Calculated properties

## clean TiN(100), Si atom (in H2ISi; bonded to 2 H and I, and to Ti of the surface) of the adsorbed product of the step SiH2I2 → SiH2I* + I*, areal coverage of 0.86 per square nanometer
RPBE ΔSCF on r2SCAN+rVV10 geometries results
remark: its lab check passed, but had no case like this; the program warned about the relaxation's electronic state; the product may have lower forms
EB(Si 2p3/2) (EF = 0, calibrated to one experimental line): 100.14 eV

## (110) surface of tungsten with a 2×1 superstructure of oxygen in threefold hollows at half-monolayer coverage, Si atom (in SiH3; bonded to 3 H, and to 3 W of the surface) of the adsorbed product of the step SiH3(NiPr2) → SiH3* + NiPr2*, areal coverage of 0.88 per square nanometer
PBEsol ΔSCF on r2SCAN+rVV10 geometries results
remark: its lab check passed, but had no case like this; the product may have lower forms
EB(Si 2p3/2) (EF = 0, calibrated to one experimental line): 99.53 eV